Computed values

crystal, symmetry, system, method, result
Al4PAsSb2, R3m, -, PET-OMAD-S (machine-learned potential), lowest Γ-point phonon frequency excluding acoustic modes (imaginary reported as negative) 43.29 cm⁻¹
Hg2Zn2Se3Te, "Cm, no. 8", in the unit cell of Cd2Zn2Se3Te, PET-OMAD-S (machine-learned potential), lowest Γ-point phonon frequency excluding acoustic modes (imaginary reported as negative) 18.56 cm⁻¹
Sr3GeO5, P-43m, -, GGA-PBEsol, lowest Γ-point phonon frequency excluding acoustic modes (imaginary reported as negative) 93.19 cm⁻¹; mean high-frequency relative permittivity 3.514; mean long-wavelength refractive index 1.875; extraordinary minus ordinary refractive index 0.000
CeCuOS, "P4/nmm, no. 129", -, MACE-MPA-0 (machine-learned potential), lowest Γ-point phonon frequency excluding acoustic modes (imaginary reported as negative) 64.89 cm⁻¹